DFT results

* CrB-type vanadium monoboride: PBEsol compression modulus 289 GPa
* Ba2Au4ZnGaIn2 (C222, No. 21), (001) in-plane biaxial strain of +2%: HSE06 atomic volume 25 Å^3/atom
* Zr4InGa (C2/m, No. 12): HSE06 electronic density of states near the Fermi level (within about 0.2 eV) 0.399 states/eV per atom
* BaCuTe2 (I-4m2, No. 119): PBEsol minimum optical phonon frequency ω_min at the Γ point (imaginary modes negative) 37.63 cm⁻¹
* elpasolite Cs2KCuF6, (111) in-plane biaxial strain of -0.8%: AK13 maximum local spin moment 1.121 μB
* CdHgS2 (P-4m2, No. 115), under 8 GPa pressure: PBEsol (remark: without LO-TO splitting) highest optical phonon frequency at Γ 322 cm⁻¹
* Rb2HfIBr5 (I4mm, No. 107): r2SCAN (remark: doubtful) hole conductivity effective mass (directional harmonic mean) 0.949 m_0
* TaNb (Cmmm): LDA atomic volume 17 Å^3/atom
* Ga2Al2As3P (Fmm2, No. 42): HSE06 calculated lowest direct band-gap energy E_dir 2.106 eV
* FeCo4 (R-3m, No. 166): PBEsol calculated band gap 0.0 eV
* α-TiAu, +2.25% shear deformation between [110] and [001]: PBEsol electronic density of states near the Fermi level (within about 0.2 eV) 0.522 states/eV per atom, Fermi velocity averaged over the Fermi surface 4.165 10⁵ m/s, elastic strain energy 2.556 meV atom⁻¹, shear stress τ 2.232 GPa
* TiHfS4 (P-6m2, No. 187): rVV10 minimum optical phonon frequency ω_min at the Γ point (imaginary modes negative) 23.65 cm⁻¹